r²SCAN run on Sr3Ga4 (Immm) finished: magnetic moment per atom = 0.00 μ_B/atom
r2SCANh run on GaTi7O16 (Immm) finished: magnetic moment per atom = 0.02 μ_B/atom
r²SCAN run on Ir2B (P63/mmc) finished: magnetic moment per atom = 0.00 μ_B/atom
r²SCAN run on U2ScNi9 (R3m) finished: magnetic moment per atom = 0.00 μ_B/atom
HSE06+D3 run on 3R-Lu2CCl2 finished: magnetic moment per atom = 0.00 μ_B/atom
r²SCAN run on CaYAlO4 (I4mm) finished: magnetic moment per atom = 0.00 μ_B/atom
r²SCAN run on Mn31CrN32 (I4/mmm) finished: magnetic moment per atom = 0.01 μ_B/atom
r2SCAN+rVV10 run on Y3Te2 (P-3m1) (remark: the magnetic order is undecided) finished: magnetic moment per atom = 0.11 μ_B/atom